{"compound": "C54 TiSi2 (131) twin boundary with S substituting for Si", "system": "2.74 solute atoms per nm², with a the shortest axis and c the longest", "method": "DFT (r2SCAN)", "shortest S-Ti distance [Å]": 2.47, "shortest S-Si distance [Å]": 2.74, "Bader charge of the S solute [e]": -1.22, "expansion normal to the boundary, relative to the clean one [Å]": 0.07}